| Compound | Method | Remark | Em(Ni_Ru–V_Ru) [eV] |
|---|---|---|---|
| Ni diffusion in bulk hcp Ru | GGA-PBEsol | the same calculation in r2SCAN missed its lab check | 2.16 |